Formula & System & Theory & Remark & Result \\
\hline
the aqueous oxidation of the Si-Si bond of SiH2(NH2)-SiH3 (a cluster model of silicon-rich nitride) by HO2⁻ & 3 further explicit waters, etchant at 1 mol/L, an alternative to the lowest path found, multistep oxidation & ωB97M-V/SMD//B3LYP-D4 & this method missed its lab check & activation free energy at 25 °C (largest rise from the reactants or any earlier minimum) 46.8 kJ mol⁻¹ \\
aqueous cleavage of the Si-Sb bond of SiH2(OH)-SbH2 (a cluster model of antimony-doped silicon) by water (helped by NH3) & associative attack at 1 molar etchant, with 3 more water molecules included explicitly & LC-ωPBE-D3(BJ)/SMD//B3LYP-D4 & this method missed its lab check & activation free energy at 25 °C (largest rise from the reactants or any earlier minimum) 56.4 kJ mol⁻¹; log10(k$_{Eyring}$/s⁻¹) per bond at 25 °C with 1 mol/L etchant 2.9 \\
reaction of GeH$_3$-H with aqueous H$_3$O⁺ that breaks the Ge-H bond by acid hydrolysis & with 3 extra water molecules treated explicitly, 1 mol L⁻¹ etchant, direct pathway involving no adduct & r2SCAN-D4/SMD//B3LYP-D4 & this method missed its lab check; ωB97M-V's barriers for Ge and SiGe are far above those from measured etch rates & activation free energy at 25 °C (largest rise from the reactants or any earlier minimum) 131.6 kJ mol⁻¹; log10(k$_{Eyring}$/s⁻¹) per bond at 25 °C with 1 mol/L etchant -10.3 \\
Ge(OH)$_3$-OSiH$_3$ + F⁻(aq) (Ge–O cleavage, SiGe oxide cluster model) & no additional explicit H2O molecules, 1 mol/L etchant, associative route & LC-ωPBE-D3(BJ)/SMD//B3LYP-D4 & this method missed its lab check; with so few waters the barrier may be far off & activation free energy at 25 °C (largest rise from the reactants or any earlier minimum) 71.8 kJ mol⁻¹; log10(k$_{Eyring}$/s⁻¹) per bond at 25 °C with 1 mol/L etchant 0.2 \\